Task: estimate the r2SCAN+rVV10 result for KNaSe₅ (Cm).
Answer: me* 0.36 m0

Q: What does DFT-r2SCAN give for Ag2RuF6 (C2/m)?
A: The me* is 36.00 m0.

Task: estimate the r2SCAN+rVV10 result for C14H12B2O4 (P21/c).
Answer: me* 2.50 m0

Task: estimate the r2SCAN+rVV10 result for Cs2AuICl6 (I4/mmm).
Answer: me* 0.25 m0

Q: What does DFT-r2SCAN give for B₂O₆PbRa (R3̄)?
A: The me* is 0.83 m0.

Task: estimate the r2SCAN+U+rVV10 result for Cl₈Na₅Ti (Cmmm).
Answer: me* 12.00 m0

Q: What does r2SCAN+rVV10 give for CsScBr4 (C2/c)?
A: The me* is 8.30 m0.

Task: estimate the r2SCAN+rVV10 result for CaPb4S5 (Immm).
Answer: me* 0.31 m0

Q: What does DFT-r2SCAN give for Ag2ZrSe3 (P1)?
A: The me* is 0.79 m0.

Task: estimate the DFT-r2SCAN result for PbCrPaO6 (P312).
Answer: me* 1.40 m0

Task: estimate the DFT-r2SCAN result for BrC₂N₂NiRb (I4/mmm).
Answer: me* 6.00 m0

Task: estimate the DFT-r2SCAN result for Al₄C₂SSe (I4̄).
Answer: me* 0.33 m0